formula; system; functional; ΔE vs. the undeformed cell [meV atom⁻¹]; direction-averaged in-plane stress σ_ip (positive for tension) [GPa]
t-selenium; +1% biaxial strain parallel to (0001); LDA; 0.210; 0.430